Computed values

According to a mean-field microkinetic model on optB88-vdW//rev-vdW-DF2 (worse than guessing on published processes), plasma-free ALD of iridium on the (100) face of iridium (first pulse Ir(MeCp)(1,5-cyclooctadiene), second pulse NH3) (doses: 10 Pa for 2 s then 100 Pa for 10 s, with 5 s purges, cod: 1,5-cyclooctadiene) (remark: this model missed its lab check; the model has no sink for the precursor's carbon, so any that stays limits growth; no growth of Ir, with solid C favoured; that may be false, as this functional puts deposition too far uphill) has a net Ir growth per cycle at 100 °C of 0.00 atoms/nm², a net Ir growth per cycle at 200 °C of 0.00 atoms/nm² and a net Ir growth per cycle at 300 °C of 0.00 atoms/nm².